Computed values

At the GGA-PBE level, the (100) surface of LaNi2As2 (P4/nmm) (4.3 Å film) shows a surface energy of 0.85 J/m².

According to r²SCAN, ordered Na0.5Li0.5Cl (110) (P4/mmm, #123) (8.1 Å film) (remark: doubtful: it includes the strain energy of another functional's geometry) has a surface energy of 0.18 J/m².

According to GGA-PBEsol, CuIn4 (110) (Ccce, #68) (10.9 Å film) has a surface energy of 0.66 J/m².

At the r²SCAN level, Th2Cu (101) (I4/mcm, #140) (4.4 Å film) shows a surface energy of 1.26 J/m².

At the GGA-PBEsol level, the (010) surface of Ga2AsN (Cm) (5.3 Å film) shows a surface energy of 0.86 J/m².

According to GGA-PBE, ordered Ga0.5Al0.5As (100) (C2, #5) (8.1 Å film) has a surface energy of 0.63 J/m².

At the DFT-LDA level, B2 ruthenium aluminide (110) (8.4 Å film) shows a surface energy of 2.61 J/m².

At the PET-OMat-S (machine-learned potential) level, C40 vanadium disilicide (0001) (4.2 Å film) shows a surface energy of 1.96 J/m².

At the PET-OMat-S (machine-learned potential) level, ordered Mg0.25Cd0.75Te (11-20) (R3m, #160) (11.5 Å film) shows a surface energy of 0.22 J/m².

According to GGA-PBE, LaPtGe (110) (I41md, #109) (4.5 Å film) (remark: doubtful: it includes the strain energy of another functional's geometry) has a surface energy of 0.99 J/m².

According to PET-MAD-S 1.6 (machine-learned potential), the (010) surface of Pd3P (Pnma) (3.7 Å film) has a surface energy of 1.51 J/m².

At the RPBE level, the (101) surface of NiIn2 (I4/mcm) (10.5 Å film) (remark: doubtful: it includes the strain energy of another functional's geometry) shows a surface energy of 0.51 J/m².

According to r²SCAN, monoclinic nickel diphosphide (001) (14.5 Å film) has a surface energy of 1.84 J/m².

At the PET-OMat-S (machine-learned potential) level, the (11-20) surface of Zr2AlC MAX phase (P63/mmc) (4.9 Å film) shows a surface energy of 1.93 J/m².

Measurements on Ag (Fm-3m) find a mean surface energy of 1.14 J/m² (crystal-vapor). According to GGA-PBEsol, silver (0001) (R-3m, #166) (14.6 Å film) (remark: doubtful: it includes the strain energy of another functional's geometry) has a surface energy of 0.98 J/m².

According to r²SCAN, the (0001) surface of Mo3InSe3 (P63/m) (6.7 Å film) (remark: doubtful: it includes the strain energy of another functional's geometry) has a surface energy of 0.96 J/m².

According to DFT-LDA, Pd4Se (001) (P-421c, #114) (5.6 Å film) (remark: doubtful: it includes the strain energy of another functional's geometry) has a surface energy of 1.50 J/m².

In experiments on Ni (Fm-3m), the mean surface energy is 1.86 J/m². According to LDA (VWN), nickel (111) (6.1 Å film) (remark: doubtful: it includes the strain energy of another functional's geometry) has a surface energy of 2.50 J/m².

According to GGA-PBE, the (11-20) surface of Cd5STe4 (R3m) (8.9 Å film) (remark: doubtful: it includes the strain energy of another functional's geometry) has a surface energy of 0.17 J/m².

According to GGA-PBEsol, beta-molybdenum disilicide (11-20) (3.8 Å film) has a surface energy of 2.41 J/m².

At the MACE-MPA-0 (machine-learned potential) level, PdNiSi2 (010) (P21/m, #11) (10.1 Å film) shows a surface energy of 1.57 J/m².

As measured, SiO2 (quartz, P3121) has a mean surface energy of 0.78 J/m² (powder). At the SevenNet-0 (machine-learned potential) level, the (0001) surface of low quartz (silica) (7.4 Å film) shows a surface energy of 2.21 J/m².

At the MACE-MPA-0 (machine-learned potential) level, B2 iron monoaluminide (110) (8.2 Å film) shows a surface energy of 1.75 J/m².

At the PET-OMAD-S (machine-learned potential) level, antifluorite magnesium stannide (110) (14.3 Å film) shows a surface energy of 0.65 J/m².

At the DFT-LDA level, Al2NP (11-20) (P3m1, #156) (7.0 Å film) shows a surface energy of 0.57 J/m².

According to MACE-MPA-0 (machine-learned potential), ZrNbCN (11-20) (R3m, #160) (6.4 Å film) has a surface energy of 2.49 J/m².

According to GGA-PBE, alpha-quartz germanium dioxide (0001) (7.7 Å film) has a surface energy of 0.78 J/m².

At the GGA-PBE level, WRuO4 (100) (Cmmm, #65) (10.2 Å film) shows a surface energy of 1.48 J/m².

At the GGA-PBE level, the (110) surface of zinc-blende BP (F-43m) (8.0 Å film) shows a surface energy of 1.96 J/m².

At the GGA-PBE level, TaWMo (010) (Fmm2, #42) (9.2 Å film) shows a surface energy of 2.81 J/m².

At the GGA-PBEsol level, the (11-20) surface of HfZrC2 (P-6m2) (6.7 Å film) shows a surface energy of 3.39 J/m².

At the PET-OMat-S (machine-learned potential) level, the (100) surface of CaIn (I4/mmm) (3.6 Å film) shows a surface energy of 0.81 J/m².